First-principles data

1. ZrTi₂N (Cmmm): r2SCAN formation energy from the elements -1.11 eV atom⁻¹
2. Ca₂MnTaO₆ (P2₁/m): r2SCAN formation energy from the elements -3.03 eV atom⁻¹
3. Zn₅In₂Te₈ (P2): r2SCAN+rVV10 formation energy from the elements -0.49 eV atom⁻¹
4. CaAuTl (Pnma): r2SCAN formation energy from the elements -0.60 eV atom⁻¹
5. Zn₃(BO₃)₂ (C2/c): r2SCAN formation energy from the elements -2.08 eV atom⁻¹
6. Fe₅Ni₂ (I4/mmm): r2SCAN formation energy from the elements -0.03 eV atom⁻¹
7. GeSeS (I2₁2₁2₁): r2SCAN formation energy from the elements -0.35 eV atom⁻¹
8. Sn3Ge (P-4m2): r2SCAN formation energy from the elements 0.04 eV atom⁻¹
9. Zr₄CuGa (I422): r2SCAN formation energy from the elements -0.31 eV atom⁻¹
10. Sb₂C₄O₅F₁₂ (C2/c): r2SCAN+D4 formation energy from the elements -1.80 eV atom⁻¹
11. monoclinic LaTaO₄: r2SCAN formation energy from the elements -3.52 eV atom⁻¹
12. YPd2Al (P63/mmc): r2SCAN formation energy from the elements -0.96 eV atom⁻¹
13. Ni4(PO4)3 (I-42d): r2SCAN+U+rVV10 formation energy from the elements -1.92 eV atom⁻¹
14. AgCrTiS₄ (I2₁2₁2₁): r2SCAN formation energy from the elements -1.06 eV atom⁻¹
15. La₂PtZn (P2₁/m): revTPSS formation energy from the elements -0.63 eV atom⁻¹
16. CuZn2AlTe4 (I-42m): r2SCAN formation energy from the elements -0.50 eV atom⁻¹